We ran r2SCAN+rVV10 on C4H14Cl4HgN2 (space group P21/c) and found that its electron effective mass at 13° from the c axis is 0.77 m0, its electron effective mass along b is 0.96 m0 and its electron mass in a direction 13° away from the perpendicular to the b–c plane is 1.9 m0. When Mo2O2(PO4)(P2O7) (space group P-1) is calculated with r2SCAN+U, the opposite-spin valence band edge below the VBM is 1.41 eV and the spin splitting between the conduction band edges is 0.02 eV. When C4H12CuN2O4 (space group P2_1/c) is calculated with r2SCAN+rVV10, the Bader volume averaged over N sites is 14.8 Å³, the Bader volume averaged over H sites is 4.4 Å³, the Bader volume averaged over Cu sites is 11.4 Å³, the Bader volume averaged over C sites is 7.4 Å³ and the Bader volume averaged over O sites is 15.3 Å³. We ran r2SCAN on Cr2MnRu (space group Pmmm) and found that its reflectivity (450 nm) is 53 %, its reflectivity (550 nm) is 52 %, its reflectivity (633 nm) is 54 % and its reflectivity (650 nm) is 54 %. When MnInF6 (space group P-1) is calculated with r2SCAN+U shifted to the HSE06 gap, the 589 nm refractive index along an indicatrix axis inclined at 60° to b is 1.51, the index of refraction at 36° to the a-axis for a wavelength of 589 nm is 1.57 and the 589 nm refractive index along an indicatrix axis inclined at 47° to b is 1.59. We ran r2SCAN+U on LuCrO2 (space group P2/c) and found that its Cr–O nearest-neighbor distance is 1.97 Å and its Lu–O nearest-neighbor distance is 2.22 Å. When Ca4Sb3 (space group Pbam) is calculated with r2SCAN+rVV10 shifted to the HSE06 gap, the long-wavelength index of refraction is 3.24, the electronic part of the relative permittivity (ε_el) is 10.5, the n at 589 nm is 4.31, the long-wavelength birefringence is 0.159, the birefringence at 589 nm is 0.307 and the direct absorption edge (α = 1 μm⁻¹) is 1.44 eV. We ran r2SCAN+rVV10 on Y8InSb3Te4 (space group R-3m) and found that its partial DOS of Y 4d states at E_F per eV and Y atom is 0.46, its partial DOS of In 5s states at E_F per eV and In atom is 0.002, its partial DOS of In 5p states at E_F per eV and In atom is 0.31, its partial DOS of Sb 5s states at E_F per eV and Sb atom is 0.003, its partial DOS of Sb 5p states at E_F per eV and Sb atom is 0.075 and its partial DOS of Te 5s states at E_F per eV and Te atom is 0.003. When CaMn2P2 (space group P-3m1) is calculated with r2SCAN, the elastic stiffness C11 is 123 GPa, the elastic stiffness C12 is 39.1 GPa, the elastic stiffness C13 is 32.1 GPa, the elastic stiffness C33 is 128 GPa, the elastic stiffness C44 is 51.3 GPa and the elastic stiffness C14 is 5.8 GPa. We ran HSE06 on KPdNpTe3 (space group P21/m) and found that its computed E_gap is 0.0 eV. When BaRh2P2 (space group C2/c) is calculated with r2SCAN, the ⟨q_Bader⟩(Ba) is 1.32 e, the ⟨q_Bader⟩(Rh) is -0.32 e and the ⟨q_Bader⟩(P) is -0.34 e. We ran r2SCAN on ScZrNiCu (space group Amm2) and found that its real part ε_1 of the complex permittivity for 633 nm light is -4.4 and its imaginary part of the dielectric function at 633 nm is 18.